When the (11-20) surface of Li2TaNbO6 [R-3] (10.4 Å film) is calculated with WC (remark: doubtful: the cells may differ in a second way, such as a distortion that only some of them made, so their differences needn't come from the stated change), the electron affinity (EA) is 3.7 eV.
We ran DFT-PBEsol on the (110) facet of tetragonal CrTiHfN3 [I4mm] (thickness t = 8.6 Å) and found that its E_vac − E_F is 3.1 eV.
When the (110) facet of tetragonal WSi2 [I4/mmm] (thickness t = 20.4 Å) is calculated with PET-MAD-S 1.6 (machine-learned potential), the surface formation energy is 2.2 J/m2.
We ran vdW-DF-C09 on trigonal NbW2MoS8 [P3m1] (remark: doubtful) and found that its density of states within about 0.4 eV of the Fermi energy is 0.187 states/eV per atom.
We ran DFT-PBEsol on the (110) facet of InP (thickness t = 6.2 Å) and found that its electron affinity (EA) is 4.7 eV. In the lab, the (110) surface of InP (F-43m) shows an electron affinity of 4.38 eV (single crystal, (110) face, photoelectric threshold minus gap).
When Si substituting for N (next to 4 In and 2 Y) in YIn3N4 [Pm-3m] (1 in 16) is calculated with DFT-r2SCAN, the density of states within about 0.4 eV of the Fermi energy is 0.121 states/eV per atom.
When the (001) facet of CrB-type SrSi (thickness t = 12.1 Å) is calculated with DFT-PBE, the surface formation energy is 0.6 J/m2.
We ran DFT-PBEsol on the (100) facet of orthorhombic Na2LiTe3 [Cmcm] (thickness t = 14.1 Å) and found that its surface formation energy is 0.3 J/m2.